r²SCAN on HSE06 geometries run on diamond cubic Si (Fd-3m), In on Si's site next to interstitial Si, charge 0, spin 1/2, about Cs symmetry, nucleus: In with 5 Si at 2.44 to 2.79 Å, part of the defect, 2.52 Å from the atom with the most spin (remark: probably depends on the cell's size) finished: site spin magnetisation (Voronoi-cell integration) = 0.030 electrons
RPBE//rev-vdW-DF2 run on reaction Ti(N(CH3)2)2* → Ti(CH3NCH2)(N(CH3)2)* + H* on N/Ti-terminated TiN(100) (remark: this method puts whole depositions too far uphill) finished: Δ_rE for separately adsorbed species = 0.58 eV
r2SCAN meta-GGA run on P substitution for Sc at the coincidence-lattice interface between Al3Sc(111) and O-terminated α-quartz SiO2(0001), one solute atom per 0.87 nm², with SiO2 strained 1.7% and 1.7% to fit a 3:4 surface-cell match at 30° rotation (remark: not checked against measurements; an idealized interface, with no sites tried inside the SiO2; the partner has distorted; a lower structure may exist; the solute relaxes over 1 Å off that site) finished: E_seg,min (from a substitutional site in bulk Al3Sc, negative if bound) = -3.41 eV
HSE06 hybrid DFT run on S-site Al in free-standing 2H-MoS2 single layer finished: equilibrium charge state at midgap = 0.00 e, stable charge state, max. = 1 e, lower limit of the stable charge-state range = -1 e
r²SCAN+rVV10 run on amorphous TiO2 with 4.1 OH per nm², H2 adsorbed on a full inhibitor layer of trimethoxy(propyl)silane (bound by Si(nPr)(OMe)3 + H* → SiC5H13O2* + CH4O; 2.0 per nm²), 1.46 nm² cell (remark: one patch of a glass that a learned potential made) finished: supercell dipole moment change due to adsorption, positive when the positive end points to the vacuum = 0.04 e Å, ZPE correction to the adsorption energy = 0.10 eV, entropy change upon adsorption within the harmonic approximation, T = 250 °C, p = 1 bar = -99 J/(mol K)
r²SCAN+rVV10 run on Zn-Ti co-doped wurtzite GaN with 8.33% Zn and 8.33% Ti on the cation sites, (0001) film, +2% epitaxial strain, one Ga40Zn4Ti4N48 SQS supercell finished: cell volume normalised by the number of cation sites = 23.52 Å^3, lattice parameter ratio c/a = 1.568, mean u parameter = 0.3837, mean in-plane stress (tensile positive) = 7.7 GPa
a mean-field microkinetic model on r²SCAN+rVV10//rev-vdW-DF2 (worse than guessing on published processes) run on thermal ALD of MoSi2 on Si-terminated tetragonal MoSi2(112) from Mo(C6H6)2, then SiH4, doses: 10 Pa for 2 s then 100 Pa for 10 s, with 5 s purges (remark: this model missed its lab check; the model has no sink for the precursor's carbon, so any that stays limits growth; saturation is unsure, as dense layers rebuild the surface; no growth of MoSi2; that may be false, as this functional puts deposition too far uphill; the lack of growth may be false, as a ligand can't leave in the model) finished: net areal density of Mo atoms added per cycle at 200 °C = 0.00 atoms/nm², net areal density of Si atoms added per cycle at 200 °C = 0.00 atoms/nm²
HSE06//r²SCAN+rVV10 run on initially bare Si0.5Ge0.5(100), with buckled dimers (p(2×2)), after adsorbing 16.3 F per nm², periodic surface cell, 1.23 nm² in area (remark: a rebuilt layer, which a real surface needn't reach; one random arrangement of the alloy; r2SCAN+rVV10 missed its lab check on level shifts) finished: HOMO level of the slab's upper half relative to vacuum = -6.79 eV, lowest unoccupied state in the upper half of the slab, referenced to the vacuum level = -4.85 eV